1. Al-terminated γ-TiAl(110) surface with adsorbed Al(N(CH3)2)Br2: detailed balance with unit sticking on RPBE//rev-vdW-DF2 (remark: the same calculation in rev-vdW-DF2 missed its lab check on binding energies) log10 k_des(200 °C) in s⁻¹ 4.9, log10 k_des(300 °C) in s⁻¹ 7.2, log10 k_des(400 °C) in s⁻¹ 8.8
2. SiH3CH3 adsorbed on Si-terminated NiSi2(111): detailed balance with unit sticking on optB88-vdW//rev-vdW-DF2 (remark: the same calculation in rev-vdW-DF2 missed its lab check on binding energies) log10 k_des(200 °C) in s⁻¹ 11.6, log10 k_des(300 °C) in s⁻¹ 12.0, log10 k_des(400 °C) in s⁻¹ 12.3
3. W((CH3)3CN)2(N(CH3)2)2 adsorbed on Si-terminated tetragonal WSi2(112): detailed balance with unit sticking on r²SCAN+rVV10//rev-vdW-DF2 (remark: the same calculation in rev-vdW-DF2 missed its lab check on binding energies) log10 k_des(200 °C) in s⁻¹ -9.5, log10 k_des(300 °C) in s⁻¹ -3.8, log10 k_des(400 °C) in s⁻¹ 0.1
4. AlHCl2 adspecies on the Al termination of CuAl2(001) (theta phase): detailed balance with unit sticking on optB88-vdW//rev-vdW-DF2 (remark: the same calculation in rev-vdW-DF2 missed its lab check on binding energies) log10 k_des(200 °C) in s⁻¹ -1.2, log10 k_des(300 °C) in s⁻¹ 1.9, log10 k_des(400 °C) in s⁻¹ 4.1
5. Al(N(CH3)2)Cl2 adsorbed on Al/Ni-terminated NiAl(110): detailed balance with unit sticking on optB88-vdW//rev-vdW-DF2 (remark: the same calculation in rev-vdW-DF2 missed its lab check on binding energies) log10 k_des(200 °C) in s⁻¹ -5.1, log10 k_des(300 °C) in s⁻¹ -1.1, log10 k_des(400 °C) in s⁻¹ 1.7
6. HF adsorbed on Si-terminated Mo3Si(110): detailed balance with unit sticking on optB88-vdW//rev-vdW-DF2 (remark: the same calculation in rev-vdW-DF2 missed its lab check on binding energies) log10 k_des(200 °C) in s⁻¹ 11.6, log10 k_des(300 °C) in s⁻¹ 12.0, log10 k_des(400 °C) in s⁻¹ 12.2
7. MoOF3(ads) on Mo(111): detailed balance with unit sticking on RPBE//rev-vdW-DF2 (remark: the same calculation in rev-vdW-DF2 missed its lab check on binding energies; some starts fell apart, so it may be short-lived) log10 k_des(200 °C) in s⁻¹ -23.5, log10 k_des(300 °C) in s⁻¹ -16.0, log10 k_des(400 °C) in s⁻¹ -10.8
8. CH2NH adsorbate on a Ni/Si-terminated NiSi(010) slab (bulk axes b < a < c): detailed balance with unit sticking on optB88-vdW//rev-vdW-DF2 (remark: the same calculation in rev-vdW-DF2 missed its lab check on binding energies) log10 k_des(200 °C) in s⁻¹ -7.0, log10 k_des(300 °C) in s⁻¹ -2.7, log10 k_des(400 °C) in s⁻¹ 0.3